Simulation summary

The (1 0 -1) surface plane of monoclinic AuPdZn<sub>2</sub>O<sub>4</sub> (P2/m, No. 10) was studied in r2SCAN meta-GGA (remark: may be polar), where its γ<sub>surf</sub> equals 0.78 J m⁻².
The (0001) surface plane of hexagonal SrBa<sub>2</sub>C<sub>6</sub>F<sub>5</sub> (P6<sub>3</sub>/mmc, No. 194) was studied in r2SCAN meta-GGA, where its γ<sub>surf</sub> equals 0.44 J m⁻².
The (4 0 -1) surface plane of monoclinic V<sub>2</sub>Hg<sub>3</sub>O<sub>6</sub> (C2/m, No. 12) was studied in r2SCAN meta-GGA, where its γ<sub>surf</sub> equals 0.22 J m⁻².
Within r2SCAN meta-GGA, the (1 1 1) surface plane of orthorhombic GaCa<sub>4</sub>Se<sub>3</sub> (Cmcm, No. 63) is found to have a γ<sub>surf</sub> of 0.53 J m⁻².
Within r2SCAN meta-GGA, the (1 5 1) surface plane of orthorhombic BiSnLa (Cmcm, No. 63) is found to have a γ<sub>surf</sub> of 0.83 J m⁻².
The (1 0 0) surface plane of cubic iron ditelluride (Pa-3, No. 205) was studied in r2SCAN meta-GGA, where its γ<sub>surf</sub> equals 0.31 J m⁻².
Within r2SCAN meta-GGA, the (10-11) surface plane of hexagonal HgPdEr (P-62m, No. 189) is found to have a γ<sub>surf</sub> of 1.14 J m⁻².
The (01-12) surface plane of trigonal RuMo<sub>5</sub> (P-3m1, No. 164) was studied in r2SCAN+rVV10, where its γ<sub>surf</sub> equals 3.36 J m⁻².
The (10-12) surface of W5B4C3 (P-6m2) was studied in r2SCAN meta-GGA, where its γ<sub>surf</sub> equals 3.94 J m⁻².
Within r2SCAN meta-GGA, the (3 0 -2) surface plane of monoclinic ordered Hf<sub>0.5</sub>Zr<sub>2.5</sub>N<sub>4</sub> (P2<sub>1</sub>/m, No. 11) (remark: may be polar) is found to have a γ<sub>surf</sub> of 1.89 J m⁻².
The (1 1 0) surface plane of orthorhombic SiO<sub>4</sub>Se (Pna2<sub>1</sub>, No. 33) was studied in r2SCAN+rVV10 (remark: perhaps lowered by a distortion), where its γ<sub>surf</sub> equals 0.59 J m⁻².
The (11-24) surface plane of hexagonal Ca<sub>3</sub>SbBO<sub>3</sub> (P6<sub>3</sub>/mmc, No. 194) was studied in r2SCAN meta-GGA, where its γ<sub>surf</sub> equals 0.94 J m⁻².
Within r2SCAN meta-GGA, the (11-20) surface plane of rhombohedral BaGe<sub>2</sub>B<sub>6</sub> (R3m, No. 160) is found to have a γ<sub>surf</sub> of 1.75 J m⁻².
Within r2SCAN+rVV10, the (11-20) surface plane of rhombohedral praseodymium nitride (R3m, No. 160) is found to have a γ<sub>surf</sub> of 1.46 J m⁻².
The (01-12) surface of BeGeF6 (R-3) was studied in r2SCAN meta-GGA (remark: may be polar), where its γ<sub>surf</sub> equals 2.14 J m⁻².
Within r2SCAN meta-GGA, the (011) surface of Mn3Fe (Pmmm) is found to have a γ<sub>surf</sub> of 2.17 J m⁻².